Computed values

With HSE06 on r2SCAN geometries, we obtain for an O atom (bonded to 1 In, 1 Ga and 1 Zn; to 2 In, 1 Ga and 1 Zn without the defect; 2.99 Å from the defect) at interstitial H (charge -1; as a hydroxyl; nearest metals Ga at 2.3 Å, Ga at 2.5 Å, Zn at 2.8 Å, In at 2.9 Å and In at 3.0 Å) in amorphous InGaZnO4 (remark: such values missed their lab check; a learned potential made the glass; it may ionize in a larger cell; metals trap two of the electrons, and in HSE06 such forms are almost never as stable as charge +1; includes a lasting rearrangement of the glass) a ¹⁷O QCC (C_Q) of 5.01 MHz.